Calculated properties

With optB86b-vdW, we obtain for tetragonal Zr₂TiAu (P4/mmm) ((100) plane strained biaxially by +1.6%) (remark: doubtful) an average electron speed at the Fermi level of 2.611 10⁵ m/s.

With MS-B86bl, we obtain for tetragonal MoNi₂Cu (P4/mmm) (keeping the MoPt₂Cu lattice) (remark: doubtful) an average electron speed at the Fermi level of 3.295 10⁵ m/s.

With WC, we obtain for tetragonal ZrCdIn₂ (P4/mmm) (remark: doubtful) an average electron speed at the Fermi level of 6.649 10⁵ m/s.

Calculations on rhombohedral CdAg (R3̄m) with r²SCAN+D3(BJ)-ATM+SOC (remark: doubtful) yield an average electron speed at the Fermi level of 13.50 10⁵ m/s.

Calculations on Ir3In (Pm-3m) (on the lattice of Pt3In) with optB86b-vdW (remark: doubtful) yield an average electron speed at the Fermi level of 2.999 10⁵ m/s.

Calculations on cubic YGe₃ (Pm3̄m) with DFT-PBEsol (remark: doubtful) yield an average electron speed at the Fermi level of 7.385 10⁵ m/s.

With MS2, we obtain for monoclinic TiIn (P2₁/m) (remark: doubtful) an average electron speed at the Fermi level of 2.510 10⁵ m/s.

Calculations on LaIr (R-3m) with MS-PBEl (remark: doubtful) yield an average electron speed at the Fermi level of 2.487 10⁵ m/s.